Simulation summary

Calculations on a random distribution of Al on the Si sublattice of NiSi2 (nickel disilicide) [Fm-3m] (c = 2.9/100 per lattice site, or 4% relative to Si sites only) with GGA-PBEsol yield a typical nearest-neighbour Al–Al separation of 3.60 Å, a typical shortest Al–Ni distance for each Al atom of 2.39 Å, a typical shortest Al–Si distance for each Al atom of 2.67 Å, a typical nearest-neighbour Ni–Ni separation of 3.77 Å, a typical shortest Ni–Si distance for each Ni atom of 2.33 Å and a typical nearest-neighbour Si–Si separation of 2.68 Å.

Calculations on the gas-phase proton-transfer reaction WH(O)2Cl + H2 → WH2(O)2 + HCl with ωB97M-V//ωB97X-D3(BJ) (remark: this method missed its lab check on activation energies; the saddle lies below the separated products) yield an enthalpy barrier at 298 K with respect to the free reactants on the singlet potential energy surface of 133.2 kJ/mol.

With HSE, we obtain for Mg on Al's site in α-Al2O3 [R-3c] (net spin 2 μB at charge +1 and 1 μB at charge 0) (remark: such values missed their lab check) a ħΩ (charge +1, +1/0 configuration coordinate) of 48 meV, an E_rel (q = 0, from the q = +1 geometry) of 1.50 eV, a S_HR in charge state 0, from the geometry of charge state +1 of 22 and a ħΩ (charge 0, +1/0 configuration coordinate) of 60 meV.

With optB88-vdW//rev-vdW-DF2, we obtain for the reaction Ni(CH3C(CH2)CH3)Cl* → NiCl* + CH3C(CH2)CH3* on Al-terminated NiAl(100) (remark: the same calculation in rev-vdW-DF2 missed its lab check; a bond is so stretched that an adsorbate may be little more than its pieces; the barrier may be too low, as DFT didn't follow the whole path) an activation energy from the adsorbed reactant of 0.61 eV.

Calculations on layered hexagonal ZnO doped with 8.33 cat% Mn, held flat (fully relaxed, single Zn44Mn4O48 SQS) with HSE06 on r2SCAN+rVV10 geometries (remark: not checked against measurements; a structure has almost no gap, so the k-mesh may be too coarse) yield an energy relative to the wurtzite phase of 121.9 meV per formula unit.

With r2SCAN ΔSCF on r2SCAN+rVV10 geometries, we obtain for a C atom (in C8H20N2OTa; bonded to 3 H and C; C-C 1.53 Å; one of 3 alike) of the adsorbed product of the step O-Ta(NtBu)(NEt2)2* + H2O → O-Ta(NtBu)(NEt2)(OH)* + HNEt2 (earlier: Ta(NtBu)(NEt2)3 binds at O-H and loses NEt2 as HNEt2) on hydroxylated m-HfO2(-111) with terminal and bridging OH coverages of 2.3 and 2.3 nm⁻² (θ = 0.76 nm⁻²) (remark: its lab check passed, but had no case like this; the product may have lower forms) a C 1s BE (vs. E_vac of the adsorbate-free surface, one-point calibration to experiment) of 289.50 eV.

With r2SCAN + Landauer transport, we obtain for Cl at the Σ27 (115)[1-10] symmetric tilt grain boundary in fcc Cu (substituting for Cu, 3.01 solute atoms per nm²) (remark: this method missed its lab check on pure metals' clean boundaries; may depend on the cell's size; the solute changed the boundary's structure; may not be converged) a solute-induced increase in specific grain boundary resistance of 0.298 fΩ m², an AR of 0.420 fΩ m², a mean electron reflectivity of 32.2 % and a G/A (Landauer) of 0.7662 ×10¹⁵ S/m².

With r²SCAN, we obtain for an O atom (bonded to 1 Ga and 2 Zn; 3.79 Å from the defect) at an O vacancy (charge +2; the missing O was bonded to 3 Ga; nearest metals Ga at 2.5 Å, Ga at 3.3 Å, Zn at 3.3 Å, Zn at 3.4 Å and Ga at 3.5 Å) in amorphous Ga-Zn-O with Ga:Zn = 2:1 (remark: such values missed their lab check; a learned potential made the glass; includes a lasting rearrangement of the glass) a nuclear quadrupole coupling constant C_Q of ¹⁷O of 5.47 MHz and a quadrupolar asymmetry parameter η_Q of 0.30.

With HSE06 on r2SCAN+rVV10 geometries, we obtain for single-layer TiOBr2 with the NbOI2-type structure (coherent switching, fixed cell) (remark: not checked against measurements; not at this method's own saddle) an E_b for polarization reversal of 151.19 meV per 8-atom cell.

With ωB97M-V//ωB97X-D3(BJ), we obtain for the gas-phase dissociation MoO2Cl2(thf)⁺ (in loosely held pieces) → MoO2Cl(thf)⁺ + Cl (thf: tetrahydrofuran) (remark: not checked against measurements) a dissociation energy D_0 of 0.98 eV.

With r2SCAN-D4//ωB97X-D3(BJ), we obtain for the product complex of the gas-phase reaction Ru(cyclo[CHCHCHCHN])(EtCp) + Si(O)(OSiH3)3 → Ru(cyclo[C(CHCH3)CHCHCHCH])(cyclo[CHCHCHCHN]) + Si(OH)(OSiH3)3 (doublet; second reactant: a molecular model of a non-bridging oxygen, which is an Si-O radical; surface modeled: silica) (remark: not checked against measurements) a ΔH(298 K) relative to separated reactants of -199.6 kJ/mol.

Calculations on an O atom (bonded to 1 In, 1 Ga and 1 Zn; 3.43 Å from the defect) at an O vacancy (charge +2; the missing O was bonded to 1 In and 1 Ga; nearest metals In at 2.3 Å, Zn at 2.9 Å, Ga at 3.1 Å, In at 3.2 Å and In at 3.3 Å) in amorphous InGaZnO4 (cooled at 3 K/ps) with r²SCAN (remark: such values missed their lab check; a learned potential made the glass; includes a lasting rearrangement of the glass) yield a nuclear quadrupole coupling constant C_Q of ¹⁷O of 5.75 MHz and a quadrupolar asymmetry parameter η_Q of 0.22.